α-cristobalite SiO2(101) with 4.9 single silanols per nm², reaction O-H* + SiH3(NSi2H6) → O-SiH3* + disilazane (first ligand exchange), 1.63 nm² cell by r²SCAN+rVV10 (remark: this method missed its lab check on barriers) => Ea from the adsorbed state 0.81 eV, apparent activation energy (TS relative to the separated reactants) 0.30 eV, Ea,rev (from adsorbed products) 1.22 eV, overall activation energy, largest rise from any state to a later one, with desorption included 0.81 eV
NH2/H-terminated Si(100)-(2×1) (one of each per dimer, all NH2 on the same side of the dimer row), reaction N-H* + GaMe3 → N-GaMe2* + CH4 (first ligand exchange), 1.18 nm² surface cell by r²SCAN+rVV10 (remark: this method missed its lab check on barriers) => activation energy Ea measured from the adsorbed state 1.28 eV, ΔE‡ relative to separated reactants 0.25 eV, activation barrier for the reverse reaction, starting from the adsorbed products 1.89 eV, overall activation energy (maximum energy increase from any state to any later state, including desorption) 1.28 eV